HfAu3 (Pmmn) (cell chosen so that a < b) was studied in r2SCAN (remark: not checked against measurements), where its share of the projected density of states at the Fermi level (Hf s orbitals) equals 3 %, its share of the projected density of states at the Fermi level (Hf p orbitals) equals 3 %, its share of the projected density of states at the Fermi level (Hf d orbitals) equals 56 %, its share of the projected density of states at the Fermi level (Au s orbitals) equals 7 %, its share of the projected density of states at the Fermi level (Au p orbitals) equals 15 % and its share of the projected density of states at the Fermi level (Au d orbitals) equals 16 %.
Within r2SCAN, LaCu2Si2 (I4/mmm) (remark: not checked against measurements) is found to have a share of the projected density of states at the Fermi level (La s orbitals) of 3 %, a share of the projected density of states at the Fermi level (La d orbitals) of 27 %, a share of the projected density of states at the Fermi level (La f orbitals) of 5 %, a share of the projected density of states at the Fermi level (Cu s orbitals) of 1 %, a share of the projected density of states at the Fermi level (Cu p orbitals) of 5 % and a share of the projected density of states at the Fermi level (Cu d orbitals) of 15 %.